First-principles data

the PdSn<sub>3</sub>/AlGaSb<sub>2</sub>(001) interface was studied in r2SCAN with HSE06 band edges (remark: this method failed its lab check), where its n-type barrier height equals 0.47 eV and its p-type barrier height equals 0.38 eV.

Within r2SCAN with HSE06 band edges, Ga on F-terminated diamond(111) (remark: this method failed its lab check) is found to have an n-type barrier height of 0.78 eV and a p-type barrier height of 4.52 eV.